First-principles data

Task: estimate the PBEsol result for tetragonal SrAgSi₃ (I4mm) ((110) in-plane biaxial strain of +2.4%).
Answer: average volume per atom 20 Å^3/atom

Task: estimate the PBEsol result for VMo5 (Cmmm).
Answer: resistivity ρ at 300 K 5 μΩ-cm

Task: estimate the r²SCAN result for tetragonal Li₂MgCdAs₂ (P4̄m2).
Answer: hole effective mass (harmonic mean over directions) 0.234 m₀

Q: What does BLYP give for orthorhombic InVO₄ (Cmcm) (+2.25% shear deformation between [010] and [001])?
A: The lowest optical-branch frequency at the BZ center (negative for an imaginary mode) is 99.76 cm⁻¹.